- Sn monomer on Pt(111): r2SCAN+rVV10 (remark: the program warned about an electronic state) distance to the nearest Pt atom (at the easiest hop's saddle) 2.57 Å, height above the clean surface's outermost atom (at the easiest hop's saddle) 2.13 Å, Bader charge (at the easiest hop's saddle) 0.82 e, magnitude of its Hirshfeld spin moment (at the easiest hop's saddle) 0.00 μB